Computed values

compound & space group & case & method & remark & result & observed \\
\hline
alpha-germanium & - & substitutional rhodium impurity, defects of charge -1 at 1 × 10²⁰ cm⁻³, no scattering by free electrons or holes & HSE06 (partly with r2SCAN force constants) + T-matrix and Boltzmann transport & the same calculation in r2SCAN missed its lab check on dopants that give free carriers; rough, as its electronic state depends on the k-points; rough, as an atom is too loosely held to be harmonic; the force constants are rough & lattice thermal conductivity at 200 K 25.2 W/(m K); lattice thermal conductivity at 400 K 17.7 W/(m K); lattice thermal conductivity at 600 K 13.7 W/(m K) & - \\
c-silicon & - & substitutional rhenium impurity, defects of charge -1 at 1 × 10²⁰ cm⁻³, no scattering by free electrons or holes & PBEsol (partly with r2SCAN force constants) + T-matrix and Boltzmann transport & the same calculation in r2SCAN missed its lab check on dopants that give free carriers; from a small supercell, whose images affect the defect strongly & lattice thermal conductivity at 200 K 65.5 W/(m K); lattice thermal conductivity at 400 K 39.9 W/(m K); lattice thermal conductivity at 600 K 29.1 W/(m K) & - \\
cubic C (carbon) & #227 & zinc interstitial, charge state -1, 1 unpaired electron, free-carrier scattering neglected, defect concentration 1 × 10²⁰ cm⁻³ & HSE06 (partly with r2SCAN force constants) + T-matrix and Boltzmann transport & the same calculation in r2SCAN missed its lab check on dopants that give free carriers; leaves out scattering by the defect's spin or reorientation; from a small supercell, whose images affect the defect strongly & lattice thermal conductivity at 200 K 859 W/(m K); lattice thermal conductivity at 400 K 420 W/(m K); lattice thermal conductivity at 600 K 372 W/(m K) & - \\
alpha-Al2O3 & R-3c & C on O's site, charge -1, 1 unpaired electron, no free-carrier scattering, 1e20 defects/cm³, averaged over directions & PBEsol (partly with r2SCAN force constants) + T-matrix and Boltzmann transport & the same calculation in r2SCAN missed its lab check on dopants that give free carriers; the defect's scattering is probably a little low; leaves out scattering by the defect's spin or reorientation & lattice thermal conductivity at 200 K 62.9 W/(m K); lattice thermal conductivity at 400 K 23.8 W/(m K); lattice thermal conductivity at 600 K 15.3 W/(m K) & - \\
4H-silicon carbide & - & zinc substituting for silicon, polytype 4H, site Si(h), charge state 0, 2 unpaired e⁻, defect conc. 1E20/cm³, avg. over directions & PBEsol (partly with r2SCAN force constants) + T-matrix and Boltzmann transport & the same calculation in r2SCAN missed its lab check; leaves out scattering by the defect's spin or reorientation; rough, as its electronic state depends on the k-points; sensitive to a small gap between the defect's levels & lattice thermal conductivity at 200 K 275 W/(m K); lattice thermal conductivity at 400 K 122 W/(m K); lattice thermal conductivity at 600 K 83.9 W/(m K) & - \\
rhombohedral ZnInGaO4 (indium gallium zinc oxide) & #160 & phosphorus substituting for oxygen, ordered structure, O site coordinated by 3 Ga and 1 Zn, -1 charge state, electron-phonon scattering neglected, defect concentration 1×10²⁰ cm⁻³, directionally averaged & r2SCAN + T-matrix and Boltzmann transport & this method missed its lab check on dopants that give free carriers; the defect's scattering is probably a little low; the real, disordered material conducts heat much less well & lattice thermal conductivity at 200 K 26.4 W/(m K); lattice thermal conductivity at 400 K 12.9 W/(m K); lattice thermal conductivity at 600 K 8.76 W/(m K) & - \\
zinc-blende indium phosphide & - & oxygen substituting for phosphorus, neutral charge state, 1 unpaired electron, defect concentration 1 × 10²⁰ cm⁻³ & r2SCAN + T-matrix and Boltzmann transport & this method missed its lab check; leaves out scattering by the defect's spin or reorientation & lattice thermal conductivity at 200 K 61.5 W/(m K); lattice thermal conductivity at 400 K 31.2 W/(m K); lattice thermal conductivity at 600 K 19.6 W/(m K) & - \\
zinc-blende gallium arsenide & #216 & sodium interstitial, defects of charge +1 at 1 × 10²⁰ cm⁻³, no scattering by free electrons or holes & PBEsol (partly with r2SCAN force constants) + T-matrix and Boltzmann transport & the same calculation in r2SCAN missed its lab check on dopants that give free carriers; the defect's scattering is probably a little low & lattice thermal conductivity at 200 K 41.5 W/(m K); lattice thermal conductivity at 400 K 20.9 W/(m K); lattice thermal conductivity at 600 K 13.7 W/(m K) & - \\
zinc-blende GeSi & #216 & magnesium substituting for germanium, ordered cell, defect charge -2, defect density 1e20 cm⁻³, scattering by free carriers not included & r2SCAN + T-matrix and Boltzmann transport & this method missed its lab check on dopants that give free carriers; the change in the bonds probably reaches beyond the atoms calculated; the real, disordered material conducts heat much less well & lattice thermal conductivity at 200 K 71.3 W/(m K); lattice thermal conductivity at 400 K 42.6 W/(m K); lattice thermal conductivity at 600 K 32.0 W/(m K) & - \\
bixbyite indium oxide & #206 & arsenic interstitial, defects of charge +3 at 1 × 10²⁰ cm⁻³, no scattering by free electrons or holes & PBEsol (partly with r2SCAN force constants) + T-matrix and Boltzmann transport & the same calculation in r2SCAN missed its lab check on dopants that give free carriers; the defect's scattering is probably a little low; rough, as an atom is too loosely held to be harmonic & lattice thermal conductivity at 200 K 6.09 W/(m K); lattice thermal conductivity at 400 K 4.39 W/(m K); lattice thermal conductivity at 600 K 3.58 W/(m K) & - \\
c-boron nitride & - & magnesium substituting for boron, q = +1, S = 2/2, without phonon–carrier scattering, n_def = 1×10²⁰ cm⁻³ & PBEsol (partly with r2SCAN force constants) + T-matrix and Boltzmann transport & the same calculation in r2SCAN missed its lab check on dopants that give free carriers; the defect's scattering is probably a little low; leaves out scattering by the defect's spin or reorientation; rough, as its spin state depends on the k-points & lattice thermal conductivity at 200 K 631 W/(m K); lattice thermal conductivity at 400 K 309 W/(m K); lattice thermal conductivity at 600 K 254 W/(m K) & - \\
wurtzite zinc oxide & #186 & titanium substituting for zinc, defects of charge +2 at 1×10²⁰ cm⁻³, no scattering by free electrons or holes, mean over crystal directions & PBEsol (partly with r2SCAN force constants) + T-matrix and Boltzmann transport & the same calculation in r2SCAN missed its lab check on dopants that give free carriers; the defect's scattering is probably a little low & lattice thermal conductivity at 200 K 55.6 W/(m K); lattice thermal conductivity at 400 K 26.2 W/(m K); lattice thermal conductivity at 600 K 16.5 W/(m K) & - \\
wurtzite aluminum nitride & - & phosphorus substituting for aluminum, defect charge q = 0, n_def = 1 × 10^20 cm^-3, orientation-averaged & r2SCAN + T-matrix and Boltzmann transport & this method missed its lab check & lattice thermal conductivity at 200 K 207 W/(m K); lattice thermal conductivity at 400 K 110 W/(m K); lattice thermal conductivity at 600 K 78.6 W/(m K) & - \\
monoclinic hafnium oxide & - & averaged over crystallographic directions & HSE06 (partly with r2SCAN force constants) + Boltzmann transport (3- and 4-phonon and isotope scattering) & not checked against measurements; the host's anharmonic force constants fit less well than usual & lattice thermal conductivity at 200 K 21.7 W/(m K); lattice thermal conductivity at 300 K 13.1 W/(m K); lattice thermal conductivity at 400 K 9.49 W/(m K); lattice thermal conductivity at 600 K 6.31 W/(m K) & thermal conductivity = 1.67 W/(m K) (monoclinic, 311 K) \\
B3 aluminum phosphide & - & antimony substituting for aluminum, defects of charge +2 at 1 × 10²⁰ cm⁻³, no scattering by free electrons or holes & PBEsol (partly with r2SCAN force constants) + T-matrix and Boltzmann transport & the same calculation in r2SCAN missed its lab check on dopants that give free carriers; the defect's scattering is probably a little low & lattice thermal conductivity at 200 K 50.6 W/(m K); lattice thermal conductivity at 400 K 28.6 W/(m K); lattice thermal conductivity at 600 K 20.3 W/(m K) & - \\
zinc-blende indium arsenide & - & carbon substituting for arsenic, defects of charge -1 at 1 × 10²⁰ cm⁻³, no scattering by free electrons or holes & HSE06 (partly with r2SCAN force constants) + T-matrix and Boltzmann transport & the same calculation in r2SCAN missed its lab check on dopants that give free carriers; the defect's scattering is probably a little low & lattice thermal conductivity at 200 K 30.2 W/(m K); lattice thermal conductivity at 400 K 15.4 W/(m K); lattice thermal conductivity at 600 K 9.91 W/(m K) & - \\